DFT results

formula  symmetry  system  theory  remark  result
uncovered (0001) face of titanium  -  reacted iPrOH (split into C3H7O (on Ti) and H (on Ti)), coverage 0.84 per nm²  r2SCAN on r2SCAN+rVV10 geometries  other products may be lower  Φ_(surface+adsorbate) 3.81 eV
HfO2  -  recoiling O atom, monoclinic baddeleyite structure, axes a < b < c, β = 99°, bonded to 3 Hf, 192-atom cell at 0 K, kicked along [0.56 1 0.7], 55° from pointing at a bonded neighbour, on a line that passes 0.8 Å from the O atom 2.7 Å ahead  r2SCAN molecular dynamics  this method missed its lab check in oxides; from the kinematics of one head-on collision with a free atom  minimum xenon ion kinetic energy to reach the recoil threshold for any stable defect 88.3 eV; E_min of electrons to transfer Ed (any surviving defect) 207 keV
polar o-HfO2 co-doped on the cation sublattice with Sc (12.5%) and Mo (6.25%)  -  stress-free, one quasi-random Hf26Sc4Mo2O64 cell, lowest unconstrained path found for polarization reversal in 32 formula units  r2SCAN+rVV10  not checked against measurements; the saddle is unconfirmed  switching barrier Eb 40.1 meV per formula unit
amorphous SiO2 slab bearing 4.1 OH per square nanometer of surface  -  band of the Si-O stretch of OH bonded to Si (mixed with the bend of OH bonded to Si; motion of the slab's own bonds; the lower in wavenumber of 2 such; one mode per cell) at the reacting site after the step O-H* + SiCl4 → O-SiCl3* + HCl, 1.5 nm² cell  rev-vdW-DF2  not checked against measurements; one small patch, and a learned potential made the glass; the product may have lower forms  IR intensity per cell from the dynamic dipole normal to the surface 53 km/mol
beta-Ga2O3  C2/m  Ag on Ga's site, charge +2, on the Ga site with 6 O at 1.94 to 2.07 Å  DFT (r2SCAN)  -  average Bader charge of 2 O atoms 2.0 Å from the defect center (lower-valued of 2 types at that distance) -1.08 e; mean Bader charge on the 2 O atoms in the higher-valued of 2 groups at 2.0 Å from the defect centre -1.03 e; 2-atom average of the O net atomic charge (Bader) at 2.1 Å from the defect center -1.09 e; 4-atom average of the Ga net atomic charge (Bader) at 3.1 Å from the defect center 2.00 e; 5-atom average of the Ga net atomic charge (Bader) at 3.4 Å from the defect center 1.92 e; Bader charge of one O atom 3.4 Å from the defect center -1.29 e
triclinic Ge4SeS3  P-1  Ti_Ge center, an ordered alloy, on the 2i site with 3 S neighbours at a mean 2.44 Å  r2SCAN+rVV10 with HSE06 band edges  less sure for a partly filled d or f shell; a charge may not be stable; this method missed its lab check  (+2/+1) charge transition level above the VBM 0.05 eV; (+2/+1) charge transition level below the CBM 1.57 eV; (0/-2) charge transition level above the VBM 1.32 eV; (0/-2) charge transition level below the CBM 0.29 eV
cubic Y2O3  Ia-3  Si_Y-Hf_Y, in its lowest form at each charge  DFT (r2SCAN)  not checked against measurements  relaxation volume at charge -1, Fermi level at the top of the valence band -1.5 Å³; relaxation volume in charge state -1 with the Fermi level at the conduction band minimum -5.9 Å³
amorphous indium-gallium oxide (1:5 In:Ga)  -  O atom (bonded to 2 In and 2 Ga; 2.64 Å from the defect) at interstitial H (charge +1; as a hydroxyl; nearest metals Ga at 2.3 Å, Ga at 2.5 Å, Ga at 2.5 Å, Ga at 2.7 Å and Ga at 3.2 Å)  LAK on r2SCAN geometries  such values missed their lab check; a learned potential made the glass  ¹⁷O quadrupole coupling constant (C_Q) -2.61 MHz
3C-SiC  F-43m  B_Si-B_Si, 3C polytype, charge -1, spin 1/2, about Cs symmetry  hybrid DFT (HSE06)  -  total spin population on the B atoms 0.05 electrons; total spin population on the C atoms 0.89 electrons; total spin population on the Si atoms 0.07 electrons
hexagonal La2O3  P-3m1  Al on La's site next to Y on La's site, charge -1, spin 1/2, about Cs symmetry, nucleus: La with 7 O at 2.34 to 2.74 Å, 6.64 Å from the atom with the most spin, mean of 2 alike  PBEsol on HSE06 geometries  -  atomic spin population (Voronoi partitioning) 0.006 electrons
aqueous conversion of [Co(NO3)3(H2O)3]⁻ (octahedral, quartet, ligand bound by 3 O) to [Co(NO3)3(H2O)]⁻ (capped trigonal prismatic, quartet, ligand bound by 6 O)  -  balanced by liquid water; ligand, in any protonation state: nitrate  r2SCAN-D4/SMD//B3LYP-D4 with no outer waters  not checked against measurements  standard Gibbs energy difference (products − reactants) at 25 °C -15.2 kJ/mol
cubic GaSb  F-43m  in compression along [110], other stresses relaxed  DFT (r2SCAN)  -  strain energy at 0.8% compressive strain 0.5 meV/atom; strain energy at 2% compressive strain 3.3 meV/atom; strain energy at 4% compressive strain 14.0 meV/atom; strain energy at 6% compressive strain 32.7 meV/atom; strain energy at 8% compressive strain 60.4 meV/atom; strain energy at 10% compressive strain 97.9 meV/atom